Simulation summary

formula  space group  theory  result
Ba2MgIn3  Cm  r2SCAN  nearest neighbours (In–In) 3.02 Å; nearest neighbours (Mg–In) 3.02 Å; nearest neighbours (Ba–In) 3.56 Å
BO₉WY₃  P6₃  r2SCAN  nearest neighbours (B–O) 1.37 Å; nearest neighbours (W–O) 1.87 Å; nearest neighbours (Y–O) 2.24 Å
NiSr₆Zn  Amm2  r2SCAN  nearest neighbours (Ni–Zn) 2.36 Å; nearest neighbours (Sr–Ni) 3.03 Å; nearest neighbours (Sr–Zn) 3.18 Å; nearest neighbours (Sr–Sr) 3.99 Å
Bi₃Br₇S  P3m1  r²SCAN+rVV10  nearest neighbours (Bi–S) 2.70 Å; nearest neighbours (Bi–Br) 2.88 Å
K2Hg7  P-3m1  r2SCAN  nearest neighbours (Hg–Hg) 3.03 Å; nearest neighbours (K–Hg) 3.61 Å
TaMoIr2  I4/mmm  r2SCAN  nearest neighbours (Mo–Ir) 2.78 Å; nearest neighbours (Ta–Ir) 2.78 Å
B₂Se₄Sr  R3̄  r²SCAN+rVV10  nearest neighbours (B–Se) 1.93 Å; nearest neighbours (Sr–Se) 3.13 Å
AgCl₄MnTl  P2₁/m  r²SCAN+U+rVV10  nearest neighbours (Mn–Cl) 2.34 Å; nearest neighbours (Ag–Cl) 2.55 Å; nearest neighbours (Tl–Cl) 3.12 Å
KLuS₃Zn  Cmcm  r2SCAN  nearest neighbours (Zn–S) 2.29 Å; nearest neighbours (Lu–S) 2.69 Å; nearest neighbours (K–S) 3.24 Å
LaPt6B2  P6/mmm  r2SCAN  nearest neighbours (Pt–B) 2.14 Å; nearest neighbours (La–Pt) 3.13 Å
CrFO  P2₁/c  r²SCAN+U  nearest neighbours (Cr–O) 1.89 Å; nearest neighbours (Cr–F) 2.06 Å
ordered WMnFeGa₀.₅Al₀.₅  P4̄m2  r2SCAN  nearest neighbours (Fe–Al) 2.58 Å; nearest neighbours (Mn–Ga) 2.58 Å; nearest neighbours (W–Fe) 2.58 Å; nearest neighbours (W–Mn) 2.58 Å
K₂MgO₁₂Pu₃  P1̄  r2SCAN  nearest neighbours (Pu–O) 1.84 Å; nearest neighbours (Mg–O) 2.04 Å; nearest neighbours (K–O) 2.83 Å
Pd4AuAs  C2/m  r2SCAN  nearest neighbours (Pd–As) 2.42 Å; nearest neighbours (Au–As) 2.79 Å
Ba6MgZn  I4/mmm  r2SCAN  nearest neighbours (Ba–Mg) 3.65 Å; nearest neighbours (Ba–Zn) 3.65 Å; nearest neighbours (Ba–Ba) 3.99 Å
C₁₀H₁₄GeN₆O₄  C2/c  r²SCAN+rVV10  nearest neighbours (C–H) 1.08 Å; nearest neighbours (N–N) 1.14 Å; nearest neighbours (C–O) 1.29 Å; nearest neighbours (Ge–O) 1.90 Å
CoGaNbRh  F4̄3m  r2SCAN  nearest neighbours (Co–Ga) 2.64 Å; nearest neighbours (Nb–Co) 2.64 Å; nearest neighbours (Nb–Rh) 2.64 Å
ordered SrPd₂Ge₀.₅Si₁.₅  P4̄m2  r2SCAN  nearest neighbours (Pd–Si) 2.48 Å; nearest neighbours (Pd–Ge) 2.53 Å; nearest neighbours (Sr–Pd) 3.28 Å
MgTe  R3̄m  r²SCAN+rVV10  nearest neighbours (Mg–Te) 2.79 Å
AgAl₂Au₂Ca  P3̄m1  r2SCAN  nearest neighbours (Au–Al) 2.57 Å; nearest neighbours (Ag–Al) 2.83 Å; nearest neighbours (Ca–Au) 3.23 Å
C₂GaSTi₄  P6̄m2  r2SCAN  nearest neighbours (Ti–C) 2.12 Å; nearest neighbours (Ti–S) 2.49 Å; nearest neighbours (Ti–Ga) 2.82 Å
C₁₃H₁₂O₅  P2₁  r²SCAN+rVV10  nearest neighbours (H–O) 0.98 Å; nearest neighbours (C–H) 1.08 Å; nearest neighbours (C–O) 1.21 Å; nearest neighbours (C–C) 1.34 Å
Al₁₃Ru₄  C2/m  r2SCAN  nearest neighbours (Ru–Al) 2.43 Å; nearest neighbours (Al–Al) 2.55 Å
TaTe2  Fmm2  r²SCAN+rVV10  nearest neighbours (Ta–Te) 2.79 Å